pristine AlN(10-10), surface N atom (bonded to 3 Al, and to Mg of the adsorbate; 0.1 Å above the adsorbate-free surface's top heavy atom; one of 2 alike) beside intact adsorbed MgCp2, adsorbate coverage of 1.08 per nm² / r2SCAN+rVV10 (remark: partly dissociated, with a bond stretched by over 18%) / N-Al bond length (min): 1.83 angstrom / longest N-Al bond distance: 1.88 angstrom / substrate–adsorbate bond distance d(N–Mg): 2.12 angstrom